Simulation summary

non-crystalline SiO2 carrying 4.1 Si-CH3 terminations per nm² of surface, surface O atom (bonded to Si, and to Si of the adsorbate; 2.3 Å below the adsorbate-free surface's top heavy atom) beside reacted SiCl4 (split into Cl3Si (on O) and Cl (on Si)), θ = 0.69 nm⁻²
functional: r2SCAN+rVV10
remark: one small patch, and a learned potential made the glass; other products may be lower
bond length d(O-Si): 1.63 Å
bond length between surface O and adsorbate Si: 1.60 Å